Task: estimate the DFT (PBE) result for SnSiO4 (010) (Cmmm) (12.9 Å thick film).
Answer: ionization energy 7.2 eV